We ran r²SCAN on Sr2Pd2Au2As2BiSb (Imma, #74) and found that its crystallographic density Dx is 8.921 g/cm3, its mean NN distance is 2.818 Å, its length of lattice vector a is 6.649 Å, its unit-cell edge length b is 6.725 Å, its cell parameter along the c axis is 21.02 Å and its average distance between Sb and its 5 nearest neighbours is 2.655 Å.
We ran r²SCAN on In2Al3P3S3 (Pmm2) and found that its crystallographic density Dx is 3.245 g/cm3, its mean NN distance is 2.336 Å, its length of lattice vector a is 3.912 Å, its unit-cell edge length b is 11.90 Å, its cell parameter along the c axis is 5.491 Å and its average distance between Al and its 4 nearest neighbours is 2.355 Å.
When ordered CaNbSn0.25Ge0.75 (Amm2, #38) is calculated with r²SCAN, the crystallographic density Dx is 5.286 g/cm3, the mean NN distance is 2.873 Å, the length of lattice vector a is 5.770 Å, the unit-cell edge length b is 5.768 Å, the cell parameter along the c axis is 16.40 Å and the average distance between Ge and its 9 nearest neighbours is 2.962 Å.
We ran r²SCAN on Ti10AlGa (C2/m) and found that its crystallographic density Dx is 4.764 g/cm3, its mean NN distance is 2.853 Å, its length of lattice vector a is 8.108 Å, its unit-cell edge length b is 8.068 Å, its cell parameter along the c axis is 6.458 Å and its conventional unit cell angle β is 108.3 °.
When Nb6AlSi2C3 (Cmcm) is calculated with r²SCAN, the crystallographic density Dx is 6.657 g/cm3, the mean NN distance is 2.308 Å, the length of lattice vector a is 9.493 Å, the unit-cell edge length b is 5.480 Å, the cell parameter along the c axis is 12.98 Å and the average distance between Al and its 12 nearest neighbours is 2.957 Å.
We ran r²SCAN on InCdZn6Ca8 (Cmmm, #65) and found that its crystallographic density Dx is 3.839 g/cm3, its mean NN distance is 3.191 Å, its length of lattice vector a is 7.447 Å, its unit-cell edge length b is 14.89 Å, its cell parameter along the c axis is 7.333 Å and its average distance between In and its 8 nearest neighbours is 3.242 Å.
We ran HSE06 on IrSr3O6 (C2/m, #12) and found that its crystallographic density Dx is 6.173 g/cm3, its mean NN distance is 2.098 Å, its length of lattice vector a is 10.07 Å, its unit-cell edge length b is 5.890 Å, its cell parameter along the c axis is 5.986 Å and its conventional unit cell angle β is 123.3 °.
We ran r²SCAN on Re6VTa4Si (Amm2, #38) and found that its crystallographic density Dx is 17.27 g/cm3, its mean NN distance is 2.689 Å, its length of lattice vector a is 6.262 Å, its unit-cell edge length b is 4.436 Å, its cell parameter along the c axis is 13.30 Å and its average distance between V and its 8 nearest neighbours is 2.701 Å.
When SnAu2BaSe3S (P1, #1) is calculated with HSE06, the crystallographic density Dx is 6.436 g/cm3, the mean NN distance is 2.511 Å, the length of lattice vector a is 6.864 Å, the unit-cell edge length b is 6.763 Å, the cell parameter along the c axis is 6.750 Å and the average distance between S and its 2 nearest neighbours is 2.375 Å.
When Cd2ZnBe2SSe4 (Cm, #8) is calculated with HSE06, the crystallographic density Dx is 4.979 g/cm3, the mean NN distance is 2.310 Å, the length of lattice vector a is 20.83 Å, the unit-cell edge length b is 3.919 Å, the cell parameter along the c axis is 5.560 Å and the conventional unit cell angle β is 105.4 °.
We ran PBEsol on Ni4CuCo3 (P2/m, #10) and found that its crystallographic density Dx is 9.387 g/cm3, its mean NN distance is 2.424 Å, its length of lattice vector a is 4.913 Å, its unit-cell edge length b is 3.483 Å, its cell parameter along the c axis is 5.457 Å and its conventional unit cell angle β is 115.8 °.
We ran r²SCAN on In6SeS (P2/m) and found that its crystallographic density Dx is 6.388 g/cm3, its mean NN distance is 2.917 Å, its average distance between Se and its 6 nearest neighbours is 2.900 Å and its average distance between S and its 6 nearest neighbours is 2.846 Å.
We ran PBEsol on Nb6Zr2VCr3 (Cmmm) and found that its crystallographic density Dx is 8.090 g/cm3, its mean NN distance is 2.683 Å, its length of lattice vector a is 4.359 Å, its unit-cell edge length b is 13.39 Å, its cell parameter along the c axis is 6.658 Å and its average distance between V and its 8 nearest neighbours is 2.840 Å.
We ran r²SCAN on ordered ScCu2Al0.5Ga2.5 (Cmmm, #65) and found that its crystallographic density Dx is 6.496 g/cm3, its mean NN distance is 2.566 Å, its length of lattice vector a is 5.166 Å, its unit-cell edge length b is 8.888 Å, its cell parameter along the c axis is 8.012 Å and its average distance between Al and its 8 nearest neighbours is 2.523 Å.
When Pd3PtO2Cl4 (C2/m) is calculated with r²SCAN, the crystallographic density Dx is 5.642 g/cm3, the mean NN distance is 2.144 Å, the length of lattice vector a is 11.72 Å, the unit-cell edge length b is 6.408 Å, the cell parameter along the c axis is 6.414 Å and the conventional unit cell angle β is 122.8 °.
When MnTiTe8 (P422, #89) is calculated with PBEsol, the crystallographic density Dx is 6.748 g/cm3, the length of lattice vector a is 6.353 Å and the average distance between Ti and its 8 nearest neighbours is 2.838 Å.
When ordered Hf2.5Zr0.5CP (Amm2, #38) is calculated with r²SCAN, the crystallographic density Dx is 11.11 g/cm3, the mean NN distance is 2.344 Å, the length of lattice vector a is 8.595 Å, the unit-cell edge length b is 3.419 Å, the cell parameter along the c axis is 10.88 Å and the average distance between Zr and its 2 nearest neighbours is 2.279 Å.
When FeGaBa4Se2 (Pm, #6) is calculated with r²SCAN, the crystallographic density Dx is 4.638 g/cm3, the mean NN distance is 3.081 Å, the average distance between Ga and its 2 nearest neighbours is 2.492 Å and the average distance between Fe and its 2 nearest neighbours is 2.492 Å.
We ran r²SCAN on ordered Sn0.5Si0.5O2 (F-43m, #216) and found that its crystallographic density Dx is 2.620 g/cm3, its mean NN distance is 1.658 Å, its average distance between Si and its 4 nearest neighbours is 1.609 Å and its average distance between Sn and its 4 nearest neighbours is 1.905 Å.
We ran r²SCAN on WTaAs2 (Amm2, #38) and found that its crystallographic density Dx is 12.98 g/cm3, its mean NN distance is 2.600 Å, its length of lattice vector a is 12.82 Å, its unit-cell edge length b is 3.362 Å, its cell parameter along the c axis is 9.160 Å and its average distance between W and its 5 nearest neighbours is 2.621 Å.
We ran r²SCAN on ZnCdO2 (Cm) and found that its crystallographic density Dx is 6.293 g/cm3, its mean NN distance is 2.021 Å, its length of lattice vector a is 5.951 Å, its unit-cell edge length b is 10.29 Å, its cell parameter along the c axis is 5.425 Å and its conventional unit cell angle β is 90.01 °.
When ordered Mo0.75W0.25O2F2 (Imm2, #44) is calculated with r²SCAN+rVV10, the crystallographic density Dx is 5.013 g/cm3, the mean NN distance is 1.783 Å, the length of lattice vector a is 5.486 Å, the unit-cell edge length b is 16.35 Å, the cell parameter along the c axis is 5.552 Å and the average distance between W and its 6 nearest neighbours is 1.935 Å.
When ordered Sn0.5Ge0.5Te2 (I-4, #82) is calculated with PBEsol, the crystallographic density Dx is 5.782 g/cm3, the mean NN distance is 2.637 Å, the length of lattice vector a is 5.933 Å, the cell parameter along the c axis is 11.45 Å and the average distance between Te and its 2 nearest neighbours is 2.697 Å.
We ran HSE06 on CrInCs2I5Cl (I4mm, #107) (remark: not the ground state) and found that its crystallographic density Dx is 4.348 g/cm3, its mean NN distance is 2.983 Å, its length of lattice vector a is 8.572 Å, its cell parameter along the c axis is 11.46 Å, its avg. NN distance (Cl) is 2.352 Å and its avg. NN distance (I) is 2.767 Å.